DFT results

Compound, Space group, System, Theory, Remark, Result
"ZrO2:(La,F) in the polar Pca2₁ phase, 3.12% cation-site La and 1.56% anion-site F", -, "stress-free, one Zr31LaO63F SQS, homogeneous ferroelectric reversal along the tetragonal-mediated path", GGA-PBEsol, the same calculation in r2SCAN+rVV10 missed its lab check; real films switch at far lower fields, "intrinsic coercive field for forward switching, from the steepest slope of the energy path 9.6 MV/cm; intrinsic coercive field from the maximum slope of the switching path, backward 9.7 MV/cm"
surface reaction IrCl(CO)3(ads) + SiI3(ads) → Ir(CO)3(ads) + SiClI3(ads) on Si-terminated IrSi(011) (lattice parameters b < a < c), -, -, rev-vdW-DF2, this method missed its lab check; further bonds break past the saddle, activation barrier with respect to the separately adsorbed reactants 1.10 eV
"(001)-(2×1) surface of Si with a Ge surface layer one atom thick, clean away from the reaction site", -, "reaction SiHCl* → Si* + HCl(g) (elimination from an adsorbed fragment; the group's Cl leaves with one of its own H atoms) bridging neighbouring atoms of two dimers in one row (Ge and Ge), 2.36 nm² simulation cell", r2SCAN+rVV10, not checked against measurements; a lower path may exist; the products lie above the transition state; the saddle covers only part of the step, "activation barrier relative to the start of the reaction pathway 1.05 eV; Ea,overall incl. desorption (largest energy increase from any state to a later one) 1.94 eV"
the Σ13 (111) twist grain boundary in fcc Ir, -, -, r²SCAN, -, distance from the center of the largest interstitial hole to the nearest nucleus 2.00 angstrom
rutile TiO2 with 1 Mg for Ti and 1 W for Ti in 8 formula units, -, "lowest arrangement found, stress-free, space group P1, the ideal rutile cell's axes a ≤ b", r2SCAN+rVV10, "this method missed its lab check; the cell is polar, so this may be a frozen ferroelectric's response; undoped rutile TiO2 comes out much too soft", a-axis soft-mode frequency 93 cm-1; wavenumber of the soft transverse optical phonon polarised along b 58 cm-1; soft-mode frequency along the c axis 119 cm-1; fraction of the a-axis ionic permittivity due to the soft mode 0.11; fraction of the b-axis ionic permittivity due to the soft mode 0.11; c-axis soft-mode contribution normalized to the c-axis ionic dielectric constant 0.26
tetragonal Mg2Ga5, "I4/mmm, tetragonal", DFT-r2SCAN optimised crystal structure, LAK + Boltzmann transport with a constant relaxation time, the same calculation in r2SCAN missed its lab check on Hall coefficients for a constant mean free path; a component's sign depends on the scattering that is assumed, "ordinary RH (B ∥ a, B → 0, 295 K) 5.64 ×10⁻¹⁰ m³/C; low-field ordinary RH (295 K, H ∥ c) 1.44 ×10⁻¹⁰ m³/C; low-field ordinary Hall constant at 295 K, averaged over field directions (positive if hole-like) 4.24 ×10⁻¹⁰ m³/C"
the aqueous equilibrium [VO(H2O)5]²⁺ + F⁻ ⇌ [VOF(H2O)4]⁺ + H2O, -, -, r2SCAN-D4/SMD//B3LYP-D4 with 12 explicit outer waters, the same calculation in ωB97M-V/SMD missed its lab check; the method's mean absolute error on like measurements is 1.9 log units; a structure keeps a stray imaginary mode, log10 of the association constant at 25 °C 5.5
TaSi2(10-12)-Si surface carrying an atomic N adlayer, -, periodic surface cell of 1.53 square nanometres, rev-vdW-DF2, not checked against measurements, "average formation energy per adsorbed species at 0.7 per square nanometre, relative to N2 in the gas phase -1.39 eV; average formation energy per adsorbed species at 2.0 per square nanometre, relative to N2 in the gas phase -1.34 eV"